K₂NaGaAs₂ (Ibam), negative charge carriers (e⁻) | r2SCAN + spin-orbit coupling | Seebeck coefficient S at T = 900 K and doping concentration 1e+18 cm⁻³ -707 uV/K | Seebeck coefficient S at T = 900 K and doping concentration 1e+19 cm⁻³ -510 uV/K | Seebeck coefficient S at T = 900 K and doping concentration 1e+20 cm⁻³ -321 uV/K | Seebeck coefficient S at T = 900 K and doping concentration 1e+21 cm⁻³ -153 uV/K
Ag2HgSnS4 (I-42m), holes | HSE06 + spin-orbit coupling | Seebeck coefficient S at T = 900 K and doping concentration 1e+18 cm⁻³ 656 uV/K | Seebeck coefficient S at T = 900 K and doping concentration 1e+19 cm⁻³ 532 uV/K | Seebeck coefficient S at T = 900 K and doping concentration 1e+20 cm⁻³ 338 uV/K | Seebeck coefficient S at T = 900 K and doping concentration 1e+21 cm⁻³ 165 uV/K
CsSH (I4/m), hole-type charge carriers | HSE06 + spin-orbit coupling | Seebeck coefficient S at T = 900 K and doping concentration 1e+18 cm⁻³ 826 uV/K | Seebeck coefficient S at T = 900 K and doping concentration 1e+19 cm⁻³ 627 uV/K | Seebeck coefficient S at T = 900 K and doping concentration 1e+20 cm⁻³ 430 uV/K | Seebeck coefficient S at T = 900 K and doping concentration 1e+21 cm⁻³ 243 uV/K
ScIn(BO3)2 (R-3), holes | r2SCAN + spin-orbit coupling | Seebeck coefficient S at T = 900 K and doping concentration 1e+18 cm⁻³ 819 uV/K | Seebeck coefficient S at T = 900 K and doping concentration 1e+19 cm⁻³ 620 uV/K | Seebeck coefficient S at T = 900 K and doping concentration 1e+20 cm⁻³ 422 uV/K | Seebeck coefficient S at T = 900 K and doping concentration 1e+21 cm⁻³ 228 uV/K
ZrSiO4 (I41/amd), electrons | r2SCAN + spin-orbit coupling | Seebeck coefficient S at T = 900 K and doping concentration 1e+18 cm⁻³ -866 uV/K | Seebeck coefficient S at T = 900 K and doping concentration 1e+19 cm⁻³ -668 uV/K | Seebeck coefficient S at T = 900 K and doping concentration 1e+20 cm⁻³ -470 uV/K | Seebeck coefficient S at T = 900 K and doping concentration 1e+21 cm⁻³ -270 uV/K
CaCu₄As₂ (R3̄m), negative charge carriers (e⁻) | r2SCAN + spin-orbit coupling (remark: The undoped crystal's own electrons and holes change the coefficient by 10 μV/K or more up to 10²¹ per cm³ at 300 K, up to 10²¹ at 600 K and up to 10²¹ at 900 K, and the second set's often at heavier doping and lower temperature too. Those values hang on the overlap, and on giving electrons and holes the same relaxation time. r2SCAN can close a real gap. HSE06 gives these bands no gap) | Seebeck coefficient S at T = 900 K and doping concentration 1e+18 cm⁻³ -22 uV/K | Seebeck coefficient S at T = 900 K and doping concentration 1e+19 cm⁻³ -22 uV/K | Seebeck coefficient S at T = 900 K and doping concentration 1e+20 cm⁻³ -21 uV/K | Seebeck coefficient S at T = 900 K and doping concentration 1e+21 cm⁻³ -18 uV/K
α-ZrNI (Pmmn), holes | HSE06 + spin-orbit coupling | Seebeck coefficient S at T = 900 K and doping concentration 1e+18 cm⁻³ 651 uV/K | Seebeck coefficient S at T = 900 K and doping concentration 1e+19 cm⁻³ 455 uV/K | Seebeck coefficient S at T = 900 K and doping concentration 1e+20 cm⁻³ 275 uV/K | Seebeck coefficient S at T = 900 K and doping concentration 1e+21 cm⁻³ 153 uV/K
InMo₃Te₃ (P6₃/m), negative charge carriers (e⁻) | r2SCAN + spin-orbit coupling (remark: The undoped crystal's own electrons and holes change the coefficient by 10 μV/K or more up to 10²⁰ per cm³ at 300 K, up to 10²¹ at 600 K and up to 10²¹ at 900 K, and the second set's often at heavier doping and lower temperature too. Those values, of which some even have their sign reversed, hang on the overlap, and on giving electrons and holes the same relaxation time. r2SCAN can close a real gap) | Seebeck coefficient S at T = 900 K and doping concentration 1e+18 cm⁻³ -6 uV/K | Seebeck coefficient S at T = 900 K and doping concentration 1e+19 cm⁻³ -6 uV/K | Seebeck coefficient S at T = 900 K and doping concentration 1e+20 cm⁻³ -7 uV/K | Seebeck coefficient S at T = 900 K and doping concentration 1e+21 cm⁻³ -21 uV/K
MgNb₂O₆ (C2/m), negative charge carriers (e⁻) | HSE06 + spin-orbit coupling | Seebeck coefficient S at T = 900 K and doping concentration 1e+18 cm⁻³ -846 uV/K | Seebeck coefficient S at T = 900 K and doping concentration 1e+19 cm⁻³ -648 uV/K | Seebeck coefficient S at T = 900 K and doping concentration 1e+20 cm⁻³ -449 uV/K | Seebeck coefficient S at T = 900 K and doping concentration 1e+21 cm⁻³ -251 uV/K
MoZn₇ (Fm3̄m), hole-type charge carriers | r2SCAN + spin-orbit coupling (remark: The undoped crystal's own electrons and holes change the coefficient by 10 μV/K or more up to 10²¹ per cm³ at 300 K, up to 10²¹ at 600 K and up to 10²¹ at 900 K, and the second set's often at heavier doping and lower temperature too. Those values hang on the overlap, and on giving electrons and holes the same relaxation time. HSE06 gives these bands no gap) | Seebeck coefficient S at T = 900 K and doping concentration 1e+18 cm⁻³ 4 uV/K | Seebeck coefficient S at T = 900 K and doping concentration 1e+19 cm⁻³ 4 uV/K | Seebeck coefficient S at T = 900 K and doping concentration 1e+20 cm⁻³ 4 uV/K | Seebeck coefficient S at T = 900 K and doping concentration 1e+21 cm⁻³ 4 uV/K
Ba2Zn7F18 (P-1), holes | HSE06 + spin-orbit coupling (remark: The holes are so heavy that they may hop rather than move in bands, which the calculation assumes) | Seebeck coefficient S at T = 900 K and doping concentration 1e+18 cm⁻³ 843 uV/K | Seebeck coefficient S at T = 900 K and doping concentration 1e+19 cm⁻³ 645 uV/K | Seebeck coefficient S at T = 900 K and doping concentration 1e+20 cm⁻³ 446 uV/K | Seebeck coefficient S at T = 900 K and doping concentration 1e+21 cm⁻³ 248 uV/K
Sr₃GeS₄ (Pmn2₁), hole-type charge carriers | r2SCAN + spin-orbit coupling | Seebeck coefficient S at T = 900 K and doping concentration 1e+18 cm⁻³ 656 uV/K | Seebeck coefficient S at T = 900 K and doping concentration 1e+19 cm⁻³ 458 uV/K | Seebeck coefficient S at T = 900 K and doping concentration 1e+20 cm⁻³ 263 uV/K | Seebeck coefficient S at T = 900 K and doping concentration 1e+21 cm⁻³ 97 uV/K
MgZn₂Te₃ (Cc), negative charge carriers (e⁻) | HSE06 + spin-orbit coupling | Seebeck coefficient S at T = 900 K and doping concentration 1e+18 cm⁻³ -416 uV/K | Seebeck coefficient S at T = 900 K and doping concentration 1e+19 cm⁻³ -234 uV/K | Seebeck coefficient S at T = 900 K and doping concentration 1e+20 cm⁻³ -146 uV/K
PdPS (Pbcn), negative charge carriers (e⁻) | HSE06 + spin-orbit coupling | Seebeck coefficient S at T = 900 K and doping concentration 1e+18 cm⁻³ -726 uV/K | Seebeck coefficient S at T = 900 K and doping concentration 1e+19 cm⁻³ -528 uV/K | Seebeck coefficient S at T = 900 K and doping concentration 1e+20 cm⁻³ -330 uV/K | Seebeck coefficient S at T = 900 K and doping concentration 1e+21 cm⁻³ -144 uV/K
orthorhombic-I ZrO₂, negative charge carriers (e⁻) | r2SCAN + spin-orbit coupling | Seebeck coefficient S at T = 900 K and doping concentration 1e+18 cm⁻³ -761 uV/K | Seebeck coefficient S at T = 900 K and doping concentration 1e+19 cm⁻³ -562 uV/K | Seebeck coefficient S at T = 900 K and doping concentration 1e+20 cm⁻³ -366 uV/K | Seebeck coefficient S at T = 900 K and doping concentration 1e+21 cm⁻³ -179 uV/K
RbErO2 (R-3m), electrons | r2SCAN + spin-orbit coupling | Seebeck coefficient S at T = 900 K and doping concentration 1e+18 cm⁻³ -670 uV/K | Seebeck coefficient S at T = 900 K and doping concentration 1e+19 cm⁻³ -472 uV/K | Seebeck coefficient S at T = 900 K and doping concentration 1e+20 cm⁻³ -278 uV/K | Seebeck coefficient S at T = 900 K and doping concentration 1e+21 cm⁻³ -111 uV/K
TmMoO4Cl (C2/m), holes | r2SCAN + spin-orbit coupling | Seebeck coefficient S at T = 900 K and doping concentration 1e+18 cm⁻³ 765 uV/K | Seebeck coefficient S at T = 900 K and doping concentration 1e+19 cm⁻³ 567 uV/K | Seebeck coefficient S at T = 900 K and doping concentration 1e+20 cm⁻³ 368 uV/K | Seebeck coefficient S at T = 900 K and doping concentration 1e+21 cm⁻³ 161 uV/K
zincblende BeO, negative charge carriers (e⁻) | HSE06 + spin-orbit coupling | Seebeck coefficient S at T = 900 K and doping concentration 1e+18 cm⁻³ -635 uV/K | Seebeck coefficient S at T = 900 K and doping concentration 1e+19 cm⁻³ -437 uV/K | Seebeck coefficient S at T = 900 K and doping concentration 1e+20 cm⁻³ -244 uV/K | Seebeck coefficient S at T = 900 K and doping concentration 1e+21 cm⁻³ -86 uV/K
HfP₂S₆ (Fdd2), negative charge carriers (e⁻) | r2SCAN + spin-orbit coupling | Seebeck coefficient S at T = 900 K and doping concentration 1e+18 cm⁻³ -740 uV/K | Seebeck coefficient S at T = 900 K and doping concentration 1e+19 cm⁻³ -542 uV/K | Seebeck coefficient S at T = 900 K and doping concentration 1e+20 cm⁻³ -344 uV/K | Seebeck coefficient S at T = 900 K and doping concentration 1e+21 cm⁻³ -145 uV/K
Sc₄C₃ (I4̄3d), hole-type charge carriers | r2SCAN + spin-orbit coupling (remark: The undoped crystal's own electrons and holes change the coefficient by 10 μV/K or more up to 10¹⁸ per cm³ at 600 K and up to 10¹⁹ at 900 K, and the second set's often at heavier doping and lower temperature too. Those values hang on the gap, and on giving electrons and holes the same relaxation time. r2SCAN usually makes a gap too narrow. HSE06 gives these bands a gap of 1.01 eV) | Seebeck coefficient S at T = 900 K and doping concentration 1e+18 cm⁻³ 295 uV/K | Seebeck coefficient S at T = 900 K and doping concentration 1e+19 cm⁻³ 330 uV/K | Seebeck coefficient S at T = 900 K and doping concentration 1e+20 cm⁻³ 177 uV/K | Seebeck coefficient S at T = 900 K and doping concentration 1e+21 cm⁻³ 61 uV/K
AlSiCN (P3m1), negative charge carriers (e⁻) | r2SCAN + spin-orbit coupling | Seebeck coefficient S at T = 900 K and doping concentration 1e+18 cm⁻³ -718 uV/K | Seebeck coefficient S at T = 900 K and doping concentration 1e+19 cm⁻³ -520 uV/K | Seebeck coefficient S at T = 900 K and doping concentration 1e+20 cm⁻³ -324 uV/K | Seebeck coefficient S at T = 900 K and doping concentration 1e+21 cm⁻³ -145 uV/K
IrSbS (Pca2₁), negative charge carriers (e⁻) | HSE06 + spin-orbit coupling | Seebeck coefficient S at T = 900 K and doping concentration 1e+18 cm⁻³ -600 uV/K | Seebeck coefficient S at T = 900 K and doping concentration 1e+19 cm⁻³ -403 uV/K | Seebeck coefficient S at T = 900 K and doping concentration 1e+20 cm⁻³ -219 uV/K | Seebeck coefficient S at T = 900 K and doping concentration 1e+21 cm⁻³ -116 uV/K
half-Heusler TaRuSb, hole-type charge carriers | r2SCAN + spin-orbit coupling (remark: The undoped crystal's own electrons and holes change the coefficient by 10 μV/K or more up to 10¹⁹ per cm³ at 900 K, and the second set's often at heavier doping and lower temperature too. Those values hang on the gap, and on giving electrons and holes the same relaxation time. HSE06 gives these bands a gap of 1.27 eV) | Seebeck coefficient S at T = 900 K and doping concentration 1e+18 cm⁻³ 121 uV/K | Seebeck coefficient S at T = 900 K and doping concentration 1e+19 cm⁻³ 543 uV/K | Seebeck coefficient S at T = 900 K and doping concentration 1e+20 cm⁻³ 375 uV/K | Seebeck coefficient S at T = 900 K and doping concentration 1e+21 cm⁻³ 196 uV/K
AlGeS (R3̄m), hole-type charge carriers | HSE06 + spin-orbit coupling | Seebeck coefficient S at T = 900 K and doping concentration 1e+18 cm⁻³ 274 uV/K | Seebeck coefficient S at T = 900 K and doping concentration 1e+19 cm⁻³ 341 uV/K | Seebeck coefficient S at T = 900 K and doping concentration 1e+20 cm⁻³ 175 uV/K